V2ReS6 (Cm), -1.5% uniaxial strain along [010] | HSEsol+SOC | calculated VBM–CBM gap: 0.00 eV
La2Au6Al (P-3m1, no. 164), +1.6% [0001] uniaxial strain, lateral dimensions fixed | HSE | calculated VBM–CBM gap: 0.00 eV
SnZnS2 (P63mc, no. 186), fixed SnZnSe2 cell | evGW0@r2SCAN | calculated VBM–CBM gap: 1.82 eV
ordered MnTe0.375Se0.625 (Cm, no. 8) | HSE (remark: not the ground state) | calculated VBM–CBM gap: 0.00 eV